We ran PET-OMAD-S (machine-learned potential) on AlGaN2 (space group P4/mmm) and found that its AlN–GaN mixing energy (Fm-3m endmembers as reference) is 30.46 meV per atom.